First-principles data

Q: What does DFT-r2SCAN give for He at an interstitial site in monoclinic Sc6Hf4C8Bi [P2/m]?
A: The binding energy of one added He atom is -0.35 eV, the volume that one added He atom takes up is 2.4 Å³ and the change of the cell's net moment with one He atom added is 0.00 μB.

Task: estimate the DFT-r2SCAN result for He at an interstitial site in orthorhombic Y5Ni8Cu4 [Imm2] (remark: in a cell of 17 atoms).
Answer: binding energy of one added He atom -0.99 eV and volume that one added He atom takes up 3.1 Å³

Task: estimate the DFT-r2SCAN result for interstitial He in Y2Nb3N [P4/nmm].
Answer: binding energy of one added He atom -1.35 eV, volume that one added He atom takes up 9.4 Å³ and change of the cell's net moment with one He atom added 0.41 μB

Task: estimate the DFT-PBEsol result for He at an interstitial site in B1 SrO.
Answer: binding energy of one added He atom -1.17 eV, volume that one added He atom takes up 5.1 Å³ and change of the cell's net moment with one He atom added 0.00 μB

Task: estimate the DFT-r2SCAN result for He at an interstitial site in tetragonal Sr2Ti2As2OF2 [I4/mmm].
Answer: binding energy of one added He atom -1.07 eV, volume that one added He atom takes up 7.4 Å³ and change of the cell's net moment with one He atom added 0.00 μB

Q: What does DFT-r2SCAN give for He at an interstitial site in rhombohedral NaLaZr7O16 [R3] (remark: in a cell of 25 atoms)?
A: The binding energy of one added He atom is -0.85 eV and the volume that one added He atom takes up is 2.4 Å³.

Task: estimate the DFT-r2SCAN result for He at an interstitial site in monoclinic Bi3GeVMoO12 [Cc].
Answer: binding energy of one added He atom -0.92 eV, volume that one added He atom takes up 5.5 Å³ and change of the cell's net moment with one He atom added 0.00 μB

Q: What does DFT-r2SCAN give for He at an interstitial site in rhombohedral CuW2O6 [R32]?
A: The binding energy of one added He atom is -0.41 eV, the volume that one added He atom takes up is 3.1 Å³ and the change of the cell's net moment with one He atom added is 0.00 μB.